First-principles data

r²SCAN predicts that ScTiPd₄ (No. 63) has a magnitude of CQ(Ti) of 13.9 MHz and a highest nuclear quadrupole resonance frequency of titanium of 2.88 MHz.
r²SCAN gives HfCu₄Ag (No. 216) an ε1 at 633 nm of -11 and an absorptive part ε2 of the complex permittivity for 633 nm light of 21.
r²SCAN gives TiMn₄Sn (No. 216) a V/N of 15 Å3/atom.
r2SCAN+U gives KCeCoF6 (P-31c) an energy above the ground-state hull of 136 meV/atom and a ρ of 3.67 g/cc.
r²SCAN predicts that Mg₂Ag₆Zn (No. 136) has a V/N of 17 Å3/atom.
r2SCAN+U predicts that CeEuCr₂O₆ (No. 44) has a spontaneous magnetization of 0.72 T and a spin polarization at the Fermi level of 100 %.
r²SCAN gives CsP₂SeO₈ (No. 12) a V/N of 15 Å3/atom.
r²SCAN predicts that ZrFeCoP₂ (No. 119) has a 3p orbital population per P atom (occupied states) of 3.6 and a barycentre of the filled part of the P 3p band referenced to the Fermi energy of -5.66 eV.
r²SCAN gives BaRhCuSb₂ (No. 129) an elastic shear modulus of 34.9 GPa, an E of 91.0 GPa, a Poisson ratio (ν) of 0.31, a ρ of 7.73 g/cc, a B of 77.9 GPa and a universal anisotropy index A^U of 0.06.
r²SCAN gives SrAgAs (No. 189) a principal component of the electric field gradient at the strontium site of 3.13 ×10²¹ V/m², a Sr-site field-gradient asymmetry parameter of 0.45, a magnitude of CQ(Sr) of 23.1 MHz, a highest nuclear quadrupole resonance frequency of strontium of 3.78 MHz, a principal component of the electric field gradient at the silver site of 2.58 ×10²¹ V/m² and an Ag-site field-gradient asymmetry parameter of 0.48.
r²SCAN gives ordered Hf₀.₇₅Zr₀.₂₅Pt (No. 6) an E_f of -1.2 eV/atom.
r2SCAN+rVV10 gives C₂₄H₁₆CoN₁₀Se₂ (No. 2) an energy above the ground-state hull of 270 meV/atom, a cohesive energy per atom of 5.21 eV/atom and a ρ of 1.89 g/cc.
r2SCAN+rVV10 predicts that Tl2LaNpSe4 (P2/m) has an E_f of -1.5 eV/atom.
r²SCAN predicts that BaGeSi (Pmmm) has an interband ε2 at 3 eV of 14 and an interband ε2 at 5 eV of 8.5.
r2SCAN+U+rVV10 gives C12H24Ca2N6NiO24 (P-1) an effective mass of electrons at an angle of 11° to the crystallographic a axis of 26 mₑ.
r²SCAN predicts that Sr2CuAg (Amm2) has an elastic constant C44 of 18.8 GPa, an elastic constant C55 of 19.9 GPa and an elastic constant C66 of 16.6 GPa.
r²SCAN predicts that Na₂HfGeSe₄ (No. 10) has an E_f of -1.2 eV/atom.
r²SCAN predicts that PrNi₂Sn₂ (No. 139) has a 5d orbital population per Pr atom (occupied states) of 2.2, a barycentre of the filled part of the Pr 5d band referenced to the Fermi energy of -2.11 eV, a 3d orbital population per Ni atom (occupied states) of 9.0, a barycentre of the filled part of the Ni 3d band referenced to the Fermi energy of -1.65 eV, a 5s orbital population per Sn atom (occupied states) of 1.4 and a barycentre of the filled part of the Sn 5s band referenced to the Fermi energy of -7.88 eV.
r²SCAN predicts that Hf₄InAsN₂ (No. 187) has an unscreened Drude plasma energy of 3.37 eV, a minimum principal-axis bare plasma energy ħω_p,min of 2.89 eV, a lowest plasmon frequency of 16.37 eV, a solar absorptivity of the opaque material of 44 %, a visible light transmission (VLT) through a 10 nm film of 24 % and a hyperbolic window width of 0.00 eV.
r²SCAN gives LiGeSbSe3 (P3m1) a m*_DOS (electrons) of 0.48 mₑ, a CB effective density of states at 300 K of 8.3e+18 cm^-3, an energy separation between the two lowest conduction bands of 0.57 eV, an effective mass (holes) of 0.61 mₑ, a valence band DOS mass of 1.5 mₑ and an effective density of states at the valence band edge at 300 K of 4.4e+19 cm^-3.
r2SCAN shifted to the HSE06 gap gives Ce₃PuN₆ (No. 2) a refractive index (589 nm, 48° from c) of 3.46, a refractive index n at 41° from [010] (λ = 589 nm) of 3.76 and a refractive index at 589 nm for light polarized at 31° to a of 3.84.
HSE06 gives K₂SeS₂ (No. 36) a calculated min. direct gap of 2.01 eV and a calculated fundamental gap including spin–orbit effects of 1.99 eV.
r²SCAN gives CaAu2ZnGa (I-4m2) an absorption cross section per unit volume of a small sphere in water from 400 to 700 nm of 26 μm²/μm³ and an absorption cross section per unit volume of a small sphere in water from 700 to 1350 nm of 3.8 μm²/μm³.
r2SCAN+rVV10 predicts that Ba₂LaInSe₅ (No. 36) has a V/N of 31 Å3/atom.